Calculated properties

Sr4PtO6 [R-3c] by r2SCAN+rVV10 → net spin moment 0.00 μ_B/atom
AgAsBa [P63/mmc] by r2SCAN → net spin moment 0.00 μ_B/atom
CdZn2O3 [Imm2] by r2SCAN → modulus of elasticity in shear 31 GPa, Young's modulus (Y) 85 GPa
AsMgNa [P4/nmm] by r2SCAN → incompressibility 37 GPa